First-principles data

Calculations on an Y-for-Zn substitution (Y_Zn) in ordered ZnSe0.25S0.75 (P-43m, No. 215) (alloy with an ordered atomic arrangement) with DFT-HSE06 yield a distance between Y and its nearest neighbor S in the +1 charge state of 2.57 Å and a distance of the Y atom from the lattice site, charge +1 of 0.08 Å.